Computed values

Within r²SCAN+rVV10 with HSE06 band edges, TeO3(0001) on top of WS2(0001) is found to have a valence band offset of TeO3 with respect to WS2 of -3.05 eV and a conduction band offset of TeO3 with respect to WS2 of -1.40 eV. SiO2(101) [P4_12_12] on top of HfS2(0001) was studied in r²SCAN+rVV10 with HSE06 band edges, where its valence band offset of SiO2 with respect to HfS2 equals -2.88 eV and its conduction band offset of SiO2 with respect to HfS2 equals 2.83 eV. LaInO3(001) on top of Ge(110), coincidence cell 2 was studied in r²SCAN+rVV10 with HSE06 band edges, where its valence band offset of LaInO3 with respect to Ge equals -2.69 eV and its conduction band offset of LaInO3 with respect to Ge equals 0.986 eV. BaS(100) on top of BaHBr(001), coincidence cell 2 was studied in r²SCAN+rVV10 with HSE06 band edges, where its valence band offset of BaS with respect to BaHBr equals 0.914 eV and its conduction band offset of BaS with respect to BaHBr equals -0.100 eV. Within r²SCAN+rVV10 with HSE06 band edges, LiF(100) on top of SiB3(110), coincidence cell 2 is found to have a valence band offset of LiF with respect to SiB3 of -5.70 eV and a conduction band offset of LiF with respect to SiB3 of 3.96 eV. Within r²SCAN+rVV10 with HSE06 band edges, MgCl2(0001) on top of AgCu2PS4(010) is found to have a valence band offset of MgCl2 with respect to AgCu2PS4 of -3.04 eV and a conduction band offset of MgCl2 with respect to AgCu2PS4 of 1.47 eV. Within r²SCAN+rVV10 with HSE06 band edges, SrF2(110) on top of MgTe2O5(110), coincidence cell 2 is found to have a valence band offset of SrF2 with respect to MgTe2O5 of -3.33 eV and a conduction band offset of SrF2 with respect to MgTe2O5 of 2.47 eV. Within r²SCAN+rVV10 with HSE06 band edges, MgI2(0001) on top of CaAgAs(10-10) is found to have a valence band offset of MgI2 with respect to CaAgAs of -3.81 eV. Within r²SCAN+rVV10 with HSE06 band edges, MgAl2O4(110) on top of BaSnO3(110), coincidence cell 2 is found to have a valence band offset of MgAl2O4 with respect to BaSnO3 of -0.475 eV and a conduction band offset of MgAl2O4 with respect to BaSnO3 of 4.21 eV. WSe2(0001) on top of Ba3P2O8(0001) was studied in r²SCAN+rVV10 with HSE06 band edges, where its valence band offset of WSe2 with respect to Ba3P2O8 equals 0.756 eV and its conduction band offset of WSe2 with respect to Ba3P2O8 equals -4.89 eV. CaWO4(001) on top of Bi2TeO6(010) was studied in r²SCAN+rVV10 with HSE06 band edges, where its valence band offset of CaWO4 with respect to Bi2TeO6 equals -1.12 eV and its conduction band offset of CaWO4 with respect to Bi2TeO6 equals 1.49 eV. hexagonal GaN(10-10) on top of NdBO3(101) was studied in r²SCAN+rVV10 with HSE06 band edges (remark: 4f levels left out), where its valence band offset of GaN with respect to NdBO3 equals 1.45 eV and its conduction band offset of GaN with respect to NdBO3 equals -1.78 eV. TiO2(112) [I4_1/amd] on top of La4Ti3O12(10-14), coincidence cell 2 was studied in r²SCAN+rVV10 with HSE06 band edges, where its valence band offset of TiO2 with respect to La4Ti3O12 equals -0.845 eV and its conduction band offset of TiO2 with respect to La4Ti3O12 equals -1.75 eV. Within r²SCAN+rVV10 with HSE06 band edges, Pm-3m KTaO3(110) on Pnma LaRhO3(001) is found to have a valence band offset of KTaO3 with respect to LaRhO3 of -1.60 eV and a conduction band offset of KTaO3 with respect to LaRhO3 of -0.316 eV. CaO(100) on top of Ge(110), coincidence cell 2 was studied in r²SCAN+rVV10 with HSE06 band edges, where its valence band offset of CaO with respect to Ge equals -2.56 eV and its conduction band offset of CaO with respect to Ge equals 2.08 eV. Within r²SCAN+rVV10 with HSE06 band edges, ilmenite-type CaSnO3(10-14) on top of SnO2(100), coincidence cell 2 is found to have a valence band offset of CaSnO3 with respect to SnO2 of 0.363 eV and a conduction band offset of CaSnO3 with respect to SnO2 of 2.31 eV.